First-principles data

formula  space group  method  result
ScRh3Zn2  P-3m1, trigonal  r2SCAN  minimum rhodium–zinc bond distance d_min 2.57 Å; minimum scandium–rhodium bond distance d_min 2.62 Å
Y6RhPt5  Immm, orthorhombic  r2SCAN  minimum yttrium–platinum bond distance d_min 2.95 Å; minimum yttrium–rhodium bond distance d_min 3.00 Å
BaGeReO6  P312  r2SCAN  minimum germanium–oxygen bond distance d_min 1.90 Å; minimum rhenium–oxygen bond distance d_min 1.91 Å; minimum barium–oxygen bond distance d_min 2.73 Å
Cs2PaS3  C2/m, monoclinic  r2SCAN+rVV10  minimum protactinium–sulfur bond distance d_min 2.78 Å; minimum cesium–sulfur bond distance d_min 3.27 Å
YBi2FeO6  R3, rhombohedral  r2SCAN+U  minimum iron–oxygen bond distance d_min 2.00 Å; minimum yttrium–oxygen bond distance d_min 2.18 Å; minimum bismuth–oxygen bond distance d_min 2.23 Å
Sc2MnAl3  P6_3/mmc, hexagonal  r2SCAN  minimum manganese–aluminum bond distance d_min 2.64 Å; minimum scandium–aluminum bond distance d_min 3.03 Å
PdAu2Sn4  C2/m  r2SCAN  minimum palladium–tin bond distance d_min 2.73 Å; minimum gold–tin bond distance d_min 2.75 Å
Rb2Li2PuTe4  C2/m, monoclinic  r2SCAN+rVV10  minimum lithium–tellurium bond distance d_min 2.76 Å; minimum plutonium–tellurium bond distance d_min 3.06 Å; minimum rubidium–tellurium bond distance d_min 3.69 Å
C13H9BF2N2O  Cc  r2SCAN+rVV10  minimum carbon–hydrogen bond distance d_min 1.08 Å; minimum carbon–nitrogen bond distance d_min 1.34 Å; nearest-neighbour C–C distance 1.35 Å; minimum carbon–oxygen bond distance d_min 1.35 Å; minimum boron–fluorine bond distance d_min 1.39 Å
Sr8AsP3Br4  R-3m, rhombohedral  r2SCAN+rVV10  minimum strontium–phosphorus bond distance d_min 3.00 Å; minimum strontium–arsenic bond distance d_min 3.03 Å; minimum strontium–bromine bond distance d_min 3.31 Å
Y3Ir2Cu  Pnma, orthorhombic  r2SCAN  minimum iridium–copper bond distance d_min 2.52 Å; minimum yttrium–iridium bond distance d_min 2.86 Å; minimum yttrium–copper bond distance d_min 2.87 Å
SrMgSi  Pnma, orthorhombic  r2SCAN  minimum magnesium–silicon bond distance d_min 2.79 Å; minimum strontium–silicon bond distance d_min 3.24 Å